Calculated properties

Formula, Space group, Case, Functional, Remark, Surface energy per unit area [J m⁻²]
Ni4Ta2O9, P-3c1, (10-12) surface, r2SCAN+U, -, 1.21
(1 1 1)-oriented FeCoB surface, "Fmmm, no. 69", -, DFT (r2SCAN), -, 2.70
Cu7Ge3, C2/m, (100) surface, DFT (r2SCAN), -, 0.94
(1 0 1)-oriented MgSn2O3 surface, "Pnma, no. 62", -, DFT (r2SCAN), -, 0.51
(2-1-12)-oriented Ni2Se3 surface, "P-31c, no. 163", -, r2SCAN+rVV10, -, 0.69
(0 0 1)-oriented Sc8RuAg2 surface, "C2/m, no. 12", -, DFT (r2SCAN), -, 1.36
(10-11)-oriented SrRh6Si4 surface, "P-6m2, no. 187", -, DFT (r2SCAN), -, 1.86
(10-13)-oriented ThHg2 surface, "P63/mmc, no. 194", -, r2SCAN+rVV10, -, 1.29
(0 1 0)-oriented AgMg2InSe4 surface, "Pmn21, no. 31", -, DFT (r2SCAN), -, 0.42
(11-20)-oriented Li2Pt surface, "P6/mmm, no. 191", -, DFT (r2SCAN), -, 0.89
Cu2BeSnS4, I-42m, (110) surface, DFT (r2SCAN), may be polar, 0.55
(1 1 0)-oriented Zintl phase sodium thallide surface, -, -, DFT (r2SCAN), -, 0.35